Ba1 Hg2(1 1 0) slab [Imma, orthorhombic], 8.6 Å thick film by HSE06 (remark: doubtful: it includes the strain energy of another functional's geometry) => E_surf 0.52 J m⁻²
Co1 Fe2 Ni2 Pd1(1 0 0) slab [C2/m, monoclinic], 3.8 Å thick film by MACE-MPA-0 (machine-learned potential) => E_surf 2.03 J m⁻²